Simulation summary

tetragonal PbTiO3 in P4mm, Sb substituting for Pb, 1 in 8; DFT-r2SCAN (remark: doubtful); total spin magnetic moment of the cell: 0.111 Bohr magnetons; maximum site-projected spin moment: 0.014 Bohr magnetons
orthorhombic germanium monoselenide, Nb$_\text{Ge}$ center, dopant: Nb, 12.5%; DFT (LDA) (remark: doubtful); total spin magnetic moment of the cell: 0.088 Bohr magnetons; maximum site-projected spin moment: 0.060 Bohr magnetons
NbOBrI2 in C2, neutral Br vacancy, 30-atom cell; r2SCAN+D3(BJ); total spin magnetic moment of the cell: 1 Bohr magnetons
TiSi2-type Al$_2$Ru, Ca$_\text{Ru}$ center, 1/8 substitution; DFT-r2SCAN (remark: doubtful); total spin magnetic moment of the cell: 0.222 Bohr magnetons; maximum site-projected spin moment: 0.027 Bohr magnetons
Al$_4$In$_2$P$_3$Sb$_3$ in P3m1, Si$_\text{In}$ center (next to 3 P and 1 Sb), 1/8 substitution; DFT-HSE06 (remark: doubtful); total spin magnetic moment of the cell: 0.016 Bohr magnetons; maximum site-projected spin moment: 0.004 Bohr magnetons
IrBaSbO$_6$ in P312, H$_\text{i}^{0}$ center, supercell size: 27 atoms; DFT-r2SCAN; total spin magnetic moment of the cell: 5 Bohr magnetons; maximum site-projected spin moment: 0.929 Bohr magnetons
VZr$_2$Te$_6$, Va$_\text{Te}^{0}$ center (next to 3 Zr) in a sheet, supercell size: 27 atoms; TM (remark: doubtful); total spin magnetic moment of the cell: 6.018 Bohr magnetons
RbCsTe in F-43m, Va$_\text{Cs}^{0}$ center, supercell size: 24 atoms; DFT-PBEsol; total spin magnetic moment of the cell: 1 Bohr magnetons; maximum site-projected spin moment: 0.123 Bohr magnetons
AlV$_2$Nb in Fm-3m, Mo$_\text{Nb}$ center, 1/8 substitution; DFT-PBEsol (remark: doubtful); total spin magnetic moment of the cell: 0.001 Bohr magnetons; maximum site-projected spin moment: 1.327 Bohr magnetons
akimotoite (MgSiO3) in R-3, H substituting for O, 1 in 42; DFT-r2SCAN (remark: doubtful: the cell isn't fully relaxed); total spin magnetic moment of the cell: 1 Bohr magnetons; maximum site-projected spin moment: 0.115 Bohr magnetons
CoCl3, neutral Co vacancy in a sheet, 32-atom cell; mBEEF; total spin magnetic moment of the cell: 7 Bohr magnetons; maximum site-projected spin moment: 2.836 Bohr magnetons
ZnPt$_2$Ti$_3$ in Pmma, vanadium at the titanium position (next to 4 Pt, 4 Ti and 4 Zn), 1/12 substitution; DFT-PBEsol (remark: doubtful); total spin magnetic moment of the cell: 0.403 Bohr magnetons